Simulation summary

DFT (LDA) run on rutile-type tungsten(IV) oxide, (100) surface, 7.4 Å slab finished: mean density of states in a window of roughly ±0.2 eV centred on EF = 0.368 states/eV per atom
DFT-PBE run on In2Al3AsSb4 (R3m) finished: mean atomic volume = 31.3 Å³/atom
rev-vdW-DF2 run on scacchite (manganese dichloride) (remark: not the ground state) finished: length of lattice vector a = 3.661 angstrom, c lattice constant = 17.39 angstrom, volumetric mass density = 3.106 g/cm³, mean nearest-neighbor separation = 2.530 angstrom, avg. interlayer spacing = 5.795 angstrom [experiment: a = 3.711, c = 17.59 Å (scacchite, 298 K, X-ray diffraction), density 2.98 g/cm³ (scacchite, specific gravity)]
HSEsol run on Cd₃Hg₃SSe₅ (P3m1), point defect Te_Se (site 3 of 5), sublattice concentration 1/15 finished: calculated widest band gap in the vicinity of the Fermi level = 0.465 eV, calculated HOMO-LUMO energy gap ΔEHL = 0.465 eV
DFT-PBEsol run on Hf₂NbCN₂ (P3m1), point defect Zr_Hf (next to 6 N), sublattice concentration 1/8 finished: mean density of states in a window of roughly ±0.4 eV centred on EF = 0.293 states/eV per atom
BLYP run on CoNi2Cu3 (P3m1), Ga substituting for Ni (next to 6 Cu and 6 Ni), 25% Ga (remark: doubtful) finished: mean density of states in a window of roughly ±0.4 eV centred on EF = 0.766 states/eV per atom, spin polarization near EF = -6.20 %, total spin magnetic moment of the cell = 0.253 μ_B, largest local spin magnetic moment μ_spin = 1.690 μ_B
rVV10 run on TlBi (F-43m), (110) surface, 14.5 Å film finished: electron work function = 4.34 eV
HSE06@PBE run on Ga2AlNP2 (Imm2), (100) surface, 7.2 Å film finished: calculated direct band gap = 1.292 eV
PBE+D3 run on CdCl₂ (cadmium dichloride) (R3̄m), atomically thin sheet, 3-layer slab finished: ionization potential (IP) = 7.98 eV
DFT-PBEsol run on CoAl (cobalt monoaluminide) (R3̄m), (101̄0) surface, 3.9 Å slab finished: net spin moment = 0.43 μB/atom
PBE+D4 run on K₄Se₅S (Cm) (remark: doubtful: it includes the strain energy of another functional's geometry) finished: mixing energy relative to K₂S₃ and K₂Se₃ in the Cmc21 structure = 19.21 meV/atom
DFT-PBEsol run on ferroelectric lithium metatantalate, (112̄0) surface, 5.1 Å slab finished: ionization potential (IP) = 6.35 eV
DFT-PBE run on Al₄As₂PSb (Cm) finished: mean As–neighbor distance (4 nearest neighbors) = 2.494 angstrom, mean P–neighbor distance (4 nearest neighbors) = 2.436 angstrom
MACE-MPA-0+D3(BJ) (machine-learned potential) run on Ga5AlAs6 (C222) finished: formation enthalpy = -0.34 eV/atom
DFT-PBEsol run on Sn2Se3S, V substituting for Sn (next to 6 Se) in a sheet, 1 in 12 finished: calculated HOMO-LUMO energy gap ΔEHL = 0.000 eV
DFT (LDA) run on MoSeTe (P3̄m1), atomically thin sheet, 3-layer slab (remark: doubtful) finished: ionization potential (IP) = 5.06 eV
DFT (LDA) run on PbCdTe2 (R-3m), (10-10) surface, 7.8 Å film (remark: doubtful: it includes the strain energy of another functional's geometry) finished: specific surface energy = 0.41 J m-2
DFT-r2SCAN run on HfTiO₄ (hafnium titanate) (C2/m), (001) surface, 7.2 Å slab finished: conduction band minimum below the vacuum level = 3.14 eV
DFT-r2SCAN run on HfZr7N8 (C2/m) finished: mean density of states in a window of roughly ±0.4 eV centred on EF = 0.336 states/eV per atom
DFT (LDA) run on WTaTe4 (P-6m2) finished: mean density of states in a window of roughly ±0.4 eV centred on EF = 0.444 states/eV per atom
PBE+D3(BJ) run on HfTiSe4 (P-3m1), neutral Hf vacancy, 24-atom cell finished: mean density of states in a window of roughly ±0.4 eV centred on EF = 0.504 states/eV per atom
DFT-r2SCAN run on cubic palladium diselenide, (001) surface, 9.4 Å slab (remark: doubtful) finished: mean density of states in a window of roughly ±0.2 eV centred on EF = 0.385 states/eV per atom
HSE06@PBE run on Sn3S5Se (P3m1) (remark: doubtful: the k-points may have missed a band edge, or a crossing of bands) finished: calculated widest band gap in the vicinity of the Fermi level = 1.486 eV, calculated HOMO-LUMO energy gap ΔEHL = 1.486 eV
DFT-PBE run on Y₂ScGaN₄ (R3m), (112̄0) surface, 4.9 Å slab finished: ionization potential (IP) = 3.35 eV